Simulation summary

wurtzite GaN (P6_3mc, hexagonal), Au interstitial defect, total spin moment of 0 μB in the +1 charge state and 1 μB in the 0 charge state, with a metastable structure in the +1 charge state by HSE06 hybrid DFT (remark: such values missed their lab check) => reorganization energy in charge state +1, from the optimized geometry of charge state 0 0.86 eV
monoclinic HfO2 (P2_1/c, monoclinic), As substituting for O, O site with 3 Hf ligands, mean bond length 2.08 Å, net spin moment 1 μB when the charge is 0 and 0 μB when it is -1 by HISS (remark: one charge is never the lowest (negative U); such values missed their lab check) => reorganization energy in charge state 0, from the optimized geometry of charge state -1 0.98 eV, HR factor, q = 0, starting at the q = -1 geometry 26, energy of the effective phonon mode at charge 0, 1D configuration coordinate for the 0/-1 transition 31 meV, reorganization energy in charge state -1, from the optimized geometry of charge state 0 1.01 eV, HR factor, q = -1, starting at the q = 0 geometry 25, energy of the effective phonon mode at charge -1, 1D configuration coordinate for the 0/-1 transition 33 meV
c-Si, substitutional Ni, M_tot = 1 μ_B at q = -1, M_tot = 2 μ_B at q = -2 by DD-r2SCAN (remark: the spin is unsure; such values missed their lab check) => reorganization energy in charge state -1, from the optimized geometry of charge state -2 0.12 eV, HR factor, q = -1, starting at the q = -2 geometry 5.8, energy of the effective phonon mode at charge -1, 1D configuration coordinate for the -1/-2 transition 21 meV, reorganization energy in charge state -2, from the optimized geometry of charge state -1 0.12 eV, HR factor, q = -2, starting at the q = -1 geometry 5.8, energy of the effective phonon mode at charge -2, 1D configuration coordinate for the -1/-2 transition 21 meV
beta-Si3N4 (P6_3/m, hexagonal), Ag substituting for Si, M_tot = 3 μ_B at q = 0, M_tot = 2 μ_B at q = -1 by HISS (remark: such values missed their lab check) => reorganization energy in charge state 0, from the optimized geometry of charge state -1 0.69 eV, HR factor, q = 0, starting at the q = -1 geometry 8.6, energy of the effective phonon mode at charge 0, 1D configuration coordinate for the 0/-1 transition 69 meV, reorganization energy in charge state -1, from the optimized geometry of charge state 0 0.78 eV, HR factor, q = -1, starting at the q = 0 geometry 8.8, energy of the effective phonon mode at charge -1, 1D configuration coordinate for the 0/-1 transition 78 meV
alpha-quartz SiO2, Au substituting for Si, M_tot = 0 μ_B at q = -1, M_tot = 1 μ_B at q = -2 by HSE06 hybrid DFT (remark: a lower electronic state was found; such values missed their lab check) => reorganization energy in charge state -1, from the optimized geometry of charge state -2 1.99 eV, reorganization energy in charge state -2, from the optimized geometry of charge state -1 2.20 eV
4H-SiC (P63mc), P on Si's site next to interstitial H, on the hexagonal site of Si, net spin 0 μB at charge +2 and 1 μB at charge +1, in a metastable form at charge +2 by DD-r2SCAN (remark: one charge is never the lowest (negative U); the pair isn't bound at some charges; from an extrapolated curve; such values missed their lab check) => reorganization energy in charge state +1, from the optimized geometry of charge state +2 1.88 eV